Relaxed structures from a DFT study of interstitial H near the interface of amorphous Al2O3 on bixbyite In2O3(001)

They can include metastable forms and reference structures, such as a clean host or a free molecule. Learned potentials proposed many of the starting structures, and made any amorphous part.

A periodic cell (Al44HIn48O138, charge -1), relaxed in r2SCAN:
231
Lattice="10.1571 0 0 0 10.1571 0 0 0 26.5713" pbc="T T T"
O 9.567 3.187 -0.001
O 1.923 4.518 0.113
O 6.468 4.008 0.208
H 3.689 6.405 0.434
O 3.862 9.428 0.369
In 0.107 4.954 1.017
In 0.225 9.782 1.044
In 7.855 2.694 1.14
In 2.686 7.726 1.099
In 7.592 7.714 1.121
In 2.725 2.847 1.156
In 5.201 5.52 1.216
In 5.267 0.538 1.27
O 9.319 1.211 2.092
O 6.312 9.073 2.147
O 4.175 4.036 2.234
O 1.161 6.399 2.191
O 1.709 9.152 2.448
O 3.643 1.345 2.543
O 8.764 4.13 2.485
O 6.758 6.322 2.497
O 9.07 8.63 2.456
O 6.496 1.717 2.643
O 1.385 3.624 2.634
O 3.977 6.795 2.769
In 7.834 0.104 3.306
In 2.639 5.231 3.379
In 9.987 2.674 3.647
In 4.903 2.692 3.74
In 0.462 7.751 3.668
In 5.535 7.763 3.743
In 2.665 0.171 3.998
In 7.783 5.23 4.023
O 1.345 1.722 4.841
O 6.433 3.689 4.823
O 9.086 6.816 4.816
O 4.015 8.802 4.839
O 8.742 1.273 4.863
O 3.648 4.136 4.945
O 1.692 6.355 4.94
O 6.808 9.207 4.879
O 1.238 9.122 5.222
O 4.102 1.374 5.295
O 9.207 4.036 5.257
O 6.354 6.437 5.283
In 0.145 0.512 6.214
In 2.684 2.714 6.237
In 7.776 2.707 6.206
In 5.219 4.908 6.236
In 0.139 5.589 6.233
In 2.668 7.795 6.217
In 7.76 7.792 6.225
In 5.224 9.997 6.22
O 6.341 1.382 7.192
O 1.262 4.06 7.226
O 4.101 6.455 7.206
O 9.187 9.136 7.196
O 1.709 1.294 7.594
O 9.11 1.746 7.645
O 6.802 4.133 7.565
O 8.736 6.377 7.577
O 6.412 8.773 7.644
O 3.635 9.22 7.579
O 4.021 3.683 7.7
O 1.341 6.834 7.679
In 7.756 0.184 8.403
In 2.681 5.263 8.435
In 0.494 2.717 8.761
In 5.575 2.723 8.774
In 4.859 7.813 8.751
In 9.952 7.802 8.768
In 2.674 0.184 9.113
In 7.764 5.263 9.092
O 6.413 6.846 9.843
O 6.795 1.3 9.948
O 4.015 1.754 9.938
O 9.117 3.684 9.876
O 1.323 8.782 9.902
O 1.712 4.149 9.997
O 3.633 6.401 9.976
O 8.719 9.235 9.95
O 6.368 4.085 10.317
O 9.186 6.454 10.346
O 4.086 9.171 10.336
O 1.246 1.386 10.367
In 5.194 0.554 11.321
In 2.674 2.705 11.343
In 7.788 2.733 11.276
In 0.139 4.9 11.301
In 5.249 5.633 11.28
In 2.679 7.842 11.299
In 7.725 7.813 11.282
In 0.116 10.014 11.309
O 4.134 4.061 12.17
O 6.281 9.156 12.232
O 1.232 6.452 12.333
O 9.18 1.395 12.38
O 6.421 1.84 12.627
O 6.8 6.389 12.616
O 8.756 4.142 12.651
O 4.024 6.901 12.69
O 9.093 8.785 12.656
O 1.68 9.212 12.662
O 1.363 3.674 12.768
O 3.615 1.338 12.85
In 7.673 0.157 13.421
In 2.729 5.298 13.379
In 4.925 2.78 13.833
In 0.405 7.752 13.805
In 9.985 2.762 13.926
In 5.504 7.774 13.93
In 7.874 5.337 14.162
In 2.543 0.104 14.275
O 3.876 4.331 14.816
O 8.922 7.002 14.893
O 6.967 8.992 14.872
O 4.144 9.083 15.002
O 1.058 1.458 15.092
O 6.721 3.602 15.062
O 8.672 1.149 15.193
O 5.791 1.29 15.173
O 2.096 6.323 15.216
O 6.105 6.179 15.261
O 9.354 4.194 15.362
O 1.098 8.951 15.422
Al 7.248 2.032 15.773
Al 7.983 8.102 15.931
Al 4.761 0.203 16.061
Al 10.128 0.204 16.091
Al 5.995 4.747 16.232
O 3.33 1.213 16.283
Al 3.086 4.982 16.279
O 1.632 3.928 16.433
Al 1.721 7.365 16.646
Al 0.075 4.809 16.747
Al 1.898 2.134 16.752
O 9.118 9.081 16.904
O 4.627 4.086 17.138
O 0.187 6.536 17.231
O 7.026 7.642 17.331
O 7.449 4.893 17.36
O 0.595 1.119 17.531
O 7.317 2.104 17.535
O 3.046 6.265 17.548
O 5.632 9.99 17.512
O 1.435 8.597 17.954
O 9.769 3.979 18.347
Al 9.844 8.126 18.319
Al 7.998 3.511 18.41
Al 7.446 6.323 18.374
O 2.409 2.805 18.496
Al 5.856 8.431 18.47
Al 4.134 3.221 18.587
Al 6.521 0.873 18.698
O 4.171 8.225 18.925
O 5.934 6.514 19.221
Al 0.719 0.705 19.266
Al 3.76 6.418 19.281
Al 2.562 8.757 19.282
O 4.993 1.823 19.372
Al 1.069 3.576 19.439
O 8.766 6.971 19.389
O 6.822 9.431 19.553
O 9.723 9.511 19.6
O 6.877 3.927 19.683
O 4.189 4.589 19.68
O 2.41 0.279 19.759
O 7.693 1.466 20.012
O 2.149 7.216 20.011
O 0.245 2.17 20.169
O 1.793 4.721 20.544
Al 5.877 5.301 20.603
Al 8.216 9.863 20.648
Al 3.927 0.998 20.778
Al 6.464 2.577 20.901
O 4.335 6.358 21.172
Al 8.494 6.827 21.206
Al 1.538 6.304 21.39
O 3.073 2.43 21.492
Al 3.59 4.221 21.452
Al 9.277 2.286 21.601
O 7.249 5.725 21.647
O 5.547 1.222 21.733
O 3.736 9.506 21.748
O 5.408 3.936 21.766
O 7.869 8.41 21.765
O 9.983 6.15 21.886
O 9.144 0.553 22.013
O 7.755 2.982 22.062
Al 3.984 7.729 22.228
O 0.177 3.4 22.513
O 2.264 7.421 22.595
O 1.472 0.936 22.926
Al 1.852 2.811 22.874
O 2.69 4.504 22.964
Al 6.9 4.185 23.1
Al 2.926 10.147 23.183
Al 9.917 4.987 23.328
Al 6.953 8.307 23.338
Al 10.139 0.073 23.397
Al 5.721 1.172 23.487
O 5.251 7.775 23.457
O 0.122 8.579 23.933
O 6.908 10.024 23.987
O 4.092 0.914 24.114
O 8.41 4.659 24.114
O 6.13 5.394 24.109
O 6.173 2.715 24.176
O 8.003 7.366 24.372
Al 1.745 7.637 24.384
O 0.765 5.917 24.461
O 1.651 3.036 24.63
O 2.554 9.259 24.602
O 9.473 1.039 24.778
Al 2.425 4.832 24.941
Al 4.85 6.295 24.865
O 3.132 6.61 24.865
Al 7.502 5.818 25.215
Al 7.928 0.323 25.398
O 4.194 4.528 25.443
Al 9.51 7.714 25.375
Al 0.455 2.212 25.603
Al 5.32 3.208 25.655
Al 3.217 0.4 25.751
O 6.106 6.737 26.218
O 0.941 8.019 26.314
O 8.637 9.104 26.292
O 4.23 1.938 26.442
O 1.581 1.097 26.523
O 6.938 1.149 26.532
O 8.814 6.316 26.508

A periodic cell (Al44HIn48O138, charge -1), relaxed in r2SCAN:
231
Lattice="10.1571 0 0 0 10.1571 0 0 0 26.5713" pbc="T T T"
O 1.524 1.193 0.148
O 6.545 4.067 0.114
O 1.88 4.405 0.129
O 3.791 9.574 0.207
In 2.698 7.811 0.853
In 0.088 4.949 1.023
In 5.25 0.589 1.141
In 7.851 2.681 1.11
In 7.561 7.745 1.111
In 0.187 9.805 1.053
In 2.703 2.808 1.222
In 5.282 5.437 1.191
O 9.285 1.228 2.098
O 1.195 6.416 2.107
O 6.258 9.11 2.092
O 4.184 4.054 2.237
O 3.979 6.822 2.287
O 1.712 9.141 2.39
O 3.662 1.335 2.523
O 8.736 4.128 2.473
O 6.748 6.33 2.503
O 9.041 8.645 2.452
O 6.468 1.741 2.585
O 1.364 3.648 2.671
In 7.787 0.128 3.287
In 2.64 5.262 3.295
In 0.472 7.746 3.609
In 5.494 7.763 3.63
In 4.903 2.674 3.74
In 9.961 2.677 3.654
In 2.647 0.153 3.954
In 7.773 5.226 4.025
O 3.989 8.725 4.746
O 1.333 1.707 4.816
O 6.426 3.678 4.817
O 9.094 6.811 4.786
O 6.771 9.192 4.83
O 8.717 1.27 4.857
O 3.641 4.146 4.901
O 1.717 6.362 4.872
O 6.303 6.444 5.222
O 1.233 9.113 5.186
O 4.08 1.336 5.264
O 9.191 4.036 5.252
In 0.137 0.5 6.199
In 2.671 2.711 6.208
In 7.765 2.7 6.215
In 5.207 4.904 6.224
In 0.142 5.591 6.207
In 2.655 7.788 6.202
In 7.742 7.784 6.186
In 5.215 9.969 6.188
O 6.323 1.365 7.176
O 1.256 4.057 7.202
O 4.087 6.447 7.192
O 9.17 9.126 7.166
O 8.72 6.371 7.547
O 3.63 9.213 7.537
O 1.705 1.287 7.574
O 9.105 1.735 7.636
O 6.789 4.132 7.555
O 1.326 6.826 7.641
O 6.4 8.755 7.61
O 4.013 3.668 7.669
In 7.742 0.173 8.395
In 2.675 5.253 8.429
In 4.855 7.802 8.744
In 0.492 2.711 8.757
In 5.566 2.715 8.772
In 9.94 7.796 8.754
In 2.673 0.179 9.1
In 7.763 5.258 9.088
O 6.411 6.842 9.839
O 6.788 1.295 9.942
O 4.011 1.748 9.932
O 9.113 3.677 9.871
O 1.323 8.769 9.884
O 8.716 9.226 9.932
O 1.709 4.141 9.984
O 3.628 6.395 9.965
O 6.366 4.079 10.307
O 9.19 6.447 10.331
O 4.087 9.167 10.313
O 1.249 1.379 10.354
In 5.19 0.548 11.332
In 7.785 2.727 11.285
In 0.139 4.895 11.309
In 5.249 5.626 11.289
In 2.68 7.837 11.304
In 7.723 7.808 11.286
In 0.118 10.011 11.306
In 2.678 2.699 11.352
O 4.137 4.055 12.176
O 6.281 9.152 12.241
O 9.18 1.389 12.381
O 1.234 6.447 12.352
O 6.42 1.832 12.64
O 6.804 6.383 12.619
O 9.095 8.782 12.643
O 8.754 4.136 12.654
O 4.032 6.897 12.692
O 1.689 9.214 12.656
O 1.358 3.67 12.759
O 3.624 1.325 12.851
In 7.676 0.15 13.441
In 2.736 5.29 13.402
In 0.404 7.765 13.812
In 4.931 2.756 13.872
In 9.993 2.755 13.943
In 5.513 7.763 13.956
In 7.88 5.33 14.175
In 2.558 0.092 14.297
O 3.838 4.27 14.825
O 8.93 7.003 14.892
O 6.992 8.97 14.89
O 4.163 9.076 15.019
O 1.072 1.453 15.096
O 6.734 3.585 15.099
O 8.684 1.143 15.202
O 5.806 1.264 15.218
O 6.107 6.151 15.271
O 2.178 6.329 15.257
O 9.358 4.194 15.37
O 1.097 8.957 15.42
Al 7.263 2.016 15.811
Al 8.014 8.097 15.967
Al 4.774 0.175 16.117
Al 10.145 0.205 16.107
O 3.34 1.198 16.303
Al 6.051 4.744 16.285
Al 3.093 4.949 16.307
O 1.623 3.908 16.411
Al 1.731 7.321 16.697
Al 1.915 2.137 16.77
Al 0.08 4.791 16.77
O 9.148 9.082 16.937
O 4.652 4.1 17.148
O 0.169 6.529 17.225
O 7.494 4.876 17.409
O 7.069 7.606 17.361
O 0.599 1.139 17.541
O 7.351 2.079 17.572
O 2.934 6.158 17.649
O 5.628 9.929 17.576
O 1.494 8.575 17.977
O 9.809 3.984 18.389
Al 7.568 6.32 18.415
Al 9.902 8.147 18.366
O 2.437 2.87 18.503
Al 8.041 3.479 18.464
Al 4.174 3.239 18.614
Al 5.892 8.348 18.569
Al 6.547 0.834 18.738
O 4.174 8.085 18.934
Al 0.735 0.737 19.282
Al 2.628 8.801 19.337
O 5.032 1.828 19.359
Al 3.569 6.362 19.384
O 6.155 6.586 19.385
O 8.885 6.955 19.444
Al 1.117 3.6 19.499
O 6.871 9.409 19.597
O 9.765 9.532 19.627
O 2.446 0.354 19.654
O 6.933 3.926 19.734
O 4.262 4.62 19.693
O 7.728 1.444 20.052
O 2.066 7.308 20.103
O 0.274 2.195 20.213
O 1.859 4.787 20.597
Al 5.913 5.318 20.628
Al 3.936 1.019 20.738
Al 8.271 9.852 20.709
Al 6.526 2.567 20.941
O 4.257 6.337 21.226
Al 8.509 6.785 21.24
O 3.127 2.497 21.399
Al 3.657 4.269 21.512
Al 1.508 6.348 21.454
O 3.733 9.479 21.527
O 5.555 1.223 21.735
Al 9.358 2.224 21.702
O 5.466 3.946 21.797
O 7.267 5.693 21.762
O 7.911 8.368 21.792
O 9.981 6.098 21.954
O 9.214 0.494 22.113
O 7.83 2.968 22.101
Al 3.985 7.779 22.328
O 0.275 3.353 22.598
O 1.569 0.878 22.655
Al 1.962 2.687 22.847
O 2.285 7.277 22.757
Al 6.948 4.216 23.083
O 2.845 4.347 23.107
Al 2.974 9.997 23.149
Al 7.003 8.237 23.343
Al 9.969 4.931 23.372
O 5.403 7.494 23.412
Al 5.694 1.138 23.485
Al 0.216 10.144 23.488
H 3.741 8.719 23.702
O 0.044 8.41 23.892
O 6.871 9.963 23.986
O 4.047 0.908 24.073
O 8.444 4.65 24.144
O 6.171 2.674 24.155
O 6.087 5.207 24.299
O 0.943 5.723 24.501
O 7.939 7.28 24.457
Al 1.746 7.726 24.501
O 1.978 9.689 24.641
O 1.758 2.789 24.661
O 9.54 0.977 24.807
Al 4.863 6.404 24.895
Al 2.361 4.594 24.962
Al 7.937 0.316 25.341
Al 7.5 5.698 25.313
O 3.232 7.08 25.379
Al 9.429 7.715 25.387
Al 5.317 3.401 25.511
O 4.108 4.725 25.554
Al 3.085 0.627 25.673
Al 0.436 2.189 25.652
O 6.05 6.765 26.295
O 0.858 8.003 26.296
O 8.602 9.103 26.291
O 4.216 2.095 26.371
O 6.973 1.138 26.505
O 9.521 3.22 26.523
O 8.798 6.295 26.558

A periodic cell (Al44HIn48O138, charge -1), relaxed in r2SCAN:
231
Lattice="10.1571 0 0 0 10.1571 0 0 0 26.5713" pbc="T T T"
O 6.714 4.091 0.139
O 1.952 4.496 0.257
O 3.917 9.498 0.372
In 0.106 5 1.038
In 2.704 7.803 0.973
In 0.235 9.847 1.035
In 7.98 2.702 1.128
In 7.58 7.757 1.117
In 2.785 2.822 1.221
In 5.314 5.436 1.177
In 5.338 0.589 1.258
O 9.37 1.248 2.104
O 1.222 6.442 2.146
O 6.329 9.11 2.153
O 4.258 4.038 2.279
O 4.017 6.799 2.369
O 1.728 9.191 2.417
O 8.821 4.152 2.494
O 6.789 6.33 2.514
O 9.083 8.665 2.455
O 3.703 1.342 2.56
O 6.559 1.751 2.638
O 1.446 3.62 2.703
In 7.859 0.119 3.322
In 2.688 5.25 3.319
In 0.487 7.767 3.633
In 10.028 2.691 3.683
In 5.531 7.747 3.658
In 4.95 2.677 3.772
In 2.685 0.162 3.985
In 7.803 5.229 4.033
O 6.467 3.685 4.837
O 9.117 6.814 4.8
O 4.022 8.728 4.766
O 8.77 1.274 4.869
O 1.37 1.699 4.85
O 3.674 4.145 4.938
O 1.74 6.357 4.886
O 6.811 9.193 4.862
O 6.332 6.439 5.245
O 1.261 9.109 5.208
O 4.117 1.339 5.294
O 9.221 4.035 5.265
In 0.165 0.491 6.22
In 2.7 2.708 6.23
In 7.794 2.695 6.223
In 5.234 4.903 6.243
In 0.167 5.59 6.213
In 2.68 7.777 6.209
In 7.764 7.777 6.204
In 5.242 9.959 6.203
O 6.349 1.359 7.184
O 1.271 4.048 7.21
O 4.104 6.439 7.204
O 9.192 9.117 7.183
O 3.645 9.205 7.55
O 1.722 1.283 7.591
O 9.12 1.721 7.646
O 6.803 4.116 7.565
O 8.734 6.357 7.555
O 6.416 8.746 7.632
O 4.028 3.664 7.693
O 1.342 6.82 7.654
In 7.757 0.162 8.402
In 2.682 5.241 8.434
In 0.499 2.7 8.761
In 5.572 2.694 8.774
In 4.861 7.794 8.751
In 9.946 7.778 8.761
In 2.673 0.16 9.107
In 7.762 5.245 9.089
O 6.407 6.822 9.839
O 6.784 1.271 9.947
O 4.008 1.728 9.934
O 9.105 3.654 9.866
O 1.319 8.757 9.891
O 8.715 9.208 9.943
O 1.707 4.123 9.987
O 3.626 6.381 9.967
O 6.357 4.06 10.307
O 9.177 6.43 10.331
O 4.08 9.147 10.324
O 1.237 1.355 10.363
In 5.181 0.529 11.332
In 2.662 2.672 11.346
In 7.768 2.704 11.28
In 0.118 4.868 11.296
In 5.234 5.602 11.277
In 2.668 7.817 11.299
In 7.716 7.788 11.284
In 0.108 9.985 11.316
O 4.122 4.029 12.168
O 6.269 9.129 12.237
O 1.213 6.424 12.307
O 9.158 1.36 12.382
O 6.403 1.812 12.642
O 8.722 4.117 12.633
O 6.777 6.365 12.606
O 1.33 3.638 12.749
O 4.008 6.87 12.684
O 9.084 8.755 12.654
O 1.665 9.174 12.674
O 3.596 1.298 12.848
In 7.657 0.12 13.44
In 2.702 5.268 13.358
In 0.39 7.702 13.813
In 4.892 2.733 13.86
In 9.958 2.726 13.918
In 5.489 7.744 13.936
In 7.824 5.304 14.153
In 2.532 0.059 14.293
O 3.771 4.249 14.805
O 8.877 6.98 14.868
O 6.954 8.956 14.896
O 4.125 9.024 15.002
O 1.023 1.408 15.086
O 6.66 3.567 15.093
O 8.641 1.126 15.21
O 5.758 1.224 15.194
O 6.051 6.134 15.248
O 2.015 6.29 15.181
O 9.291 4.166 15.314
O 1.069 8.903 15.454
Al 7.201 1.992 15.785
Al 7.978 8.069 15.963
Al 4.745 0.118 16.095
Al 10.1 0.175 16.108
O 3.303 1.145 16.254
Al 5.973 4.74 16.273
Al 2.998 4.921 16.258
O 1.547 3.868 16.413
Al 1.62 7.319 16.639
Al 1.88 2.081 16.73
Al 10.151 4.778 16.704
O 9.106 9.064 16.939
O 4.572 4.082 17.134
O 0.065 6.505 17.189
O 7.41 4.876 17.392
O 7.04 7.589 17.361
O 0.6 1.071 17.545
O 7.232 2.055 17.546
O 2.833 6.164 17.537
O 5.551 9.884 17.584
O 1.44 8.492 18.032
O 9.677 3.888 18.253
Al 7.927 3.457 18.411
Al 7.579 6.315 18.414
Al 9.844 8.15 18.388
O 2.398 2.754 18.452
Al 4.114 3.185 18.583
Al 5.829 8.278 18.587
Al 6.474 0.805 18.721
O 4.118 7.971 18.933
Al 0.752 0.729 19.298
Al 1.018 3.617 19.272
Al 3.175 6.159 19.334
Al 2.613 8.736 19.337
O 4.979 1.8 19.382
O 6.207 6.601 19.417
O 8.885 6.964 19.466
O 6.797 9.404 19.602
O 9.725 9.557 19.621
O 6.875 3.926 19.72
O 4.163 4.551 19.684
O 2.453 0.28 19.77
O 1.654 5.089 19.914
O 7.695 1.459 20.015
O 0.298 2.236 20.19
O 2.132 7.392 20.332
Al 5.923 5.359 20.632
Al 8.213 9.847 20.671
Al 3.956 0.996 20.806
Al 6.496 2.579 20.926
O 4.31 6.228 21.264
Al 8.544 6.8 21.283
O 3.163 2.467 21.542
Al 3.761 4.256 21.481
Al 9.276 2.28 21.606
Al 1.593 6.197 21.569
O 5.574 1.223 21.745
O 5.477 3.944 21.808
O 7.29 5.694 21.765
O 7.883 8.39 21.812
O 3.764 9.491 21.778
O 9.169 0.547 22.022
O 10.017 6.121 22.02
O 7.768 2.971 22.098
Al 3.979 7.682 22.226
O 2.268 4.647 22.316
O 0.115 3.333 22.627
Al 1.832 2.862 22.768
O 1.515 0.963 22.924
O 2.361 7.379 22.858
Al 6.976 4.257 23.11
Al 2.95 10.133 23.213
Al 0.025 0.089 23.403
Al 10.016 4.97 23.446
Al 6.944 8.306 23.379
Al 5.749 1.196 23.497
O 5.233 7.749 23.502
H 3.627 5.451 23.89
O 0.112 8.589 23.964
O 6.937 10.047 23.997
O 4.136 0.899 24.128
O 6.182 2.739 24.188
O 8.466 4.705 24.18
O 6.123 5.325 24.244
O 7.959 7.368 24.444
O 1.85 3.198 24.554
O 0.944 5.882 24.58
Al 1.769 7.7 24.566
O 2.513 9.352 24.68
O 9.562 1.09 24.788
Al 4.784 6.313 24.856
Al 2.526 4.972 25.219
Al 7.495 5.779 25.32
Al 7.977 0.407 25.373
Al 9.443 7.806 25.401
Al 0.598 2.316 25.533
O 3.145 6.878 25.618
Al 5.445 3.284 25.692
Al 3.286 0.48 25.756
O 4.301 4.641 25.903
O 6.084 6.789 26.287
O 0.863 8.116 26.349
O 8.607 9.184 26.308
O 1.676 1.212 26.509
O 6.995 1.235 26.516
O 4.326 2.002 26.455
O 9.677 3.233 26.534
O 8.836 6.366 26.551

A periodic cell (Al44HIn48O138, net moment 1 μB), relaxed in r2SCAN:
231
Lattice="10.1571 0 0 0 10.1571 0 0 0 26.5713" pbc="T T T"
O 1.996 4.547 0.043
O 6.502 4.068 0.085
O 3.874 9.513 0.336
In 0.147 4.978 1.016
In 7.872 2.735 1.123
In 2.653 7.925 1.087
In 0.159 9.864 1.103
In 2.716 2.843 1.19
In 7.599 7.769 1.162
In 5.274 0.616 1.255
In 5.376 5.467 1.283
O 9.283 1.285 2.089
O 1.227 6.485 2.113
O 6.302 9.133 2.125
O 4.193 4.073 2.197
O 4.02 6.84 2.334
O 8.758 4.191 2.445
O 1.675 9.248 2.445
O 3.646 1.389 2.524
O 6.803 6.371 2.53
O 9.066 8.682 2.468
O 6.49 1.792 2.609
O 1.36 3.705 2.574
In 7.806 0.17 3.342
In 2.664 5.293 3.326
In 9.984 2.732 3.664
In 0.468 7.79 3.68
In 5.52 7.806 3.694
In 4.912 2.724 3.766
In 2.663 0.224 4.019
In 7.806 5.257 4.063
O 1.35 1.779 4.815
O 6.446 3.722 4.82
O 9.1 6.848 4.81
O 3.99 8.777 4.753
O 8.748 1.319 4.859
O 3.656 4.184 4.893
O 1.723 6.4 4.877
O 6.785 9.234 4.86
O 9.223 4.07 5.244
O 6.324 6.479 5.235
O 1.246 9.162 5.212
O 4.099 1.387 5.276
In 0.149 0.545 6.226
In 7.78 2.738 6.232
In 2.686 2.756 6.239
In 5.226 4.946 6.248
In 0.157 5.622 6.24
In 2.67 7.825 6.227
In 7.753 7.818 6.227
In 5.226 10.014 6.222
O 6.339 1.406 7.184
O 1.269 4.09 7.219
O 4.1 6.485 7.2
O 9.186 9.16 7.182
O 3.644 9.252 7.549
O 1.719 1.322 7.579
O 9.117 1.773 7.644
O 6.805 4.167 7.56
O 8.735 6.397 7.561
O 6.412 8.793 7.632
O 4.029 3.709 7.674
O 1.343 6.859 7.654
In 7.759 0.206 8.407
In 2.687 5.286 8.446
In 0.503 2.74 8.771
In 5.576 2.744 8.78
In 4.869 7.833 8.758
In 9.954 7.825 8.768
In 2.679 0.207 9.109
In 7.777 5.283 9.1
O 6.423 6.862 9.844
O 6.8 1.319 9.946
O 4.02 1.775 9.938
O 9.125 3.705 9.881
O 1.333 8.796 9.898
O 8.724 9.252 9.948
O 1.723 4.166 10.003
O 3.643 6.417 9.978
O 6.375 4.099 10.317
O 9.203 6.474 10.345
O 4.09 9.189 10.324
O 1.254 1.403 10.365
In 5.205 0.565 11.318
In 7.8 2.746 11.28
In 0.153 4.92 11.312
In 5.259 5.644 11.284
In 7.732 7.825 11.282
In 2.685 7.855 11.303
In 0.121 10.032 11.306
In 2.683 2.718 11.353
O 4.146 4.073 12.191
O 6.283 9.164 12.238
O 9.193 1.406 12.391
O 1.248 6.461 12.358
O 6.436 1.845 12.629
O 6.813 6.396 12.621
O 8.78 4.149 12.66
O 4.032 6.916 12.698
O 9.095 8.799 12.659
O 1.678 9.223 12.671
O 1.389 3.687 12.794
O 3.627 1.347 12.862
In 7.679 0.165 13.424
In 2.755 5.31 13.404
In 4.943 2.789 13.829
In 0.401 7.771 13.799
In 10.008 2.759 13.928
In 5.52 7.785 13.924
In 7.896 5.34 14.162
In 2.559 0.101 14.273
O 3.957 4.383 14.852
O 8.944 6.999 14.907
O 6.975 9 14.884
O 4.155 9.091 15.013
O 1.076 1.439 15.111
O 6.74 3.606 15.058
O 8.691 1.139 15.209
O 5.81 1.303 15.184
O 6.154 6.213 15.28
O 2.121 6.297 15.265
O 9.363 4.171 15.383
O 1.117 8.923 15.458
Al 7.274 2.039 15.774
Al 7.978 8.085 15.933
Al 4.777 0.213 16.06
Al 10.132 0.186 16.098
Al 5.969 4.748 16.194
O 3.359 1.226 16.323
Al 3.096 4.985 16.307
O 1.653 3.911 16.453
Al 1.708 7.361 16.657
Al 1.905 2.114 16.757
Al 0.093 4.794 16.753
O 9.12 9.062 16.92
O 4.64 4.089 17.166
O 0.178 6.518 17.257
O 7.435 4.883 17.358
O 7.033 7.643 17.358
O 0.609 1.086 17.545
O 7.344 2.09 17.547
O 5.643 9.992 17.517
O 3.037 6.247 17.612
O 1.427 8.545 18.017
Al 9.826 8.095 18.328
Al 8.004 3.52 18.391
O 9.779 3.966 18.366
Al 7.43 6.304 18.373
O 2.412 2.78 18.521
Al 5.855 8.443 18.455
Al 4.138 3.188 18.576
Al 6.551 0.864 18.692
O 4.187 8.207 18.95
O 5.916 6.461 19.228
Al 0.729 0.659 19.268
Al 3.828 6.389 19.293
Al 2.573 8.712 19.313
O 5.019 1.804 19.38
Al 1.072 3.55 19.448
O 8.744 6.934 19.422
O 6.812 9.417 19.567
O 9.716 9.475 19.627
O 6.902 3.894 19.701
O 4.191 4.541 19.701
O 2.428 0.237 19.774
O 7.717 1.435 20.047
O 0.263 2.127 20.184
O 2.216 7.233 20.175
O 1.796 4.683 20.596
Al 5.889 5.241 20.601
Al 3.938 0.938 20.74
Al 8.2 9.815 20.654
Al 6.457 2.537 20.901
O 4.39 6.31 21.201
Al 8.491 6.783 21.229
Al 3.594 4.128 21.436
O 3.069 2.347 21.457
Al 1.573 6.253 21.476
Al 9.227 2.224 21.556
O 5.534 1.168 21.723
O 7.255 5.665 21.686
O 5.407 3.889 21.774
O 7.82 8.356 21.795
O 3.743 9.422 21.766
O 10.002 6.142 21.942
O 9.101 0.499 22.028
O 7.739 2.944 22.083
Al 3.997 7.675 22.212
O 0.155 3.325 22.513
Al 1.815 2.665 22.78
O 2.392 7.223 22.828
O 1.448 0.82 22.853
O 2.707 4.332 22.971
Al 6.918 4.203 23.072
Al 2.919 10.08 23.175
Al 9.946 4.925 23.325
Al 10.111 0.002 23.375
Al 6.905 8.282 23.364
Al 5.687 1.171 23.471
O 5.178 7.708 23.553
O 0.09 8.497 23.925
O 6.843 10.001 23.998
O 4.053 0.904 24.089
O 6.14 2.716 24.145
O 8.44 4.667 24.124
O 6.152 5.372 24.153
O 0.966 5.73 24.433
O 7.929 7.371 24.438
Al 1.696 7.637 24.526
O 1.648 2.822 24.586
O 2.516 9.256 24.626
O 9.45 0.982 24.759
Al 2.335 4.479 24.812
Al 4.897 6.342 24.888
O 4.116 4.632 25.27
Al 7.512 5.761 25.268
Al 7.872 0.345 25.382
Al 9.409 7.79 25.417
Al 0.406 2.131 25.602
Al 5.28 3.298 25.564
O 3.206 6.896 25.598
Al 3.193 0.467 25.724
H 2.881 6.088 26.077
O 6.042 6.731 26.28
O 0.878 7.991 26.272
O 8.589 9.156 26.316
O 4.194 2.041 26.38
O 6.923 1.215 26.509
O 9.598 3.214 26.53
O 8.805 6.334 26.521
O 1.553 1.084 26.551
